Simulation summary

Task: estimate the DFT (PBEsol) result for the band of the skeletal bend at Mo bonded to Cl, two O and Si (mixed with the motion of the slab's own bonds; Mo-Cl stretch of Cl bonded to Mo; one mode per cell) at the reacting site after the step Si-H* + MoO2Cl2 → Si-MoO2Cl* + HCl on Si(111), with one H on each top Si atom (1.2 nm² cell) (remark: the product may have lower forms; less sure, as it couples to atoms that were held).
Answer: harmonic frequency ω 313 cm-1